Calculated properties

Q: What does transition-state theory on ωB97M-V//r²SCAN+rVV10 give for tetrakis(dimethylamido)hafnium adsorbed on a full inhibitor layer of pivalic acid (bound by tBuCOOH + OH* → C5H9O2* + H2O; 2.8 per nm²) on a-SiO₂ with an OH site density of 4.1 sites/nm² (1.45 nm² cell, gas at 10 Pa) (remark: not checked against measurements; one patch of a glass that a learned potential made; the slab has a lower form; with estimated vibrations)?
A: The log10 of the equilibrium fractional coverage by the intact molecule at 250 °C, ignoring reactions is -8.0.

Task: estimate the transition-state theory on r²SCAN-D4//PBE0-D3(BJ) result for the gas-phase reaction Pt(MeCp)HMe2 → Pt(MeCp)Me + CH4 (remark: not checked against measurements; the saddle lies below the separated products; a ground state's spin is unsure).
Answer: log10 of the high-pressure-limit rate constant in s⁻¹ at 200 °C 4.6, log10 of the high-pressure-limit rate constant in s⁻¹ at 300 °C 6.2 and log10 of the high-pressure-limit rate constant in s⁻¹ at 400 °C 7.3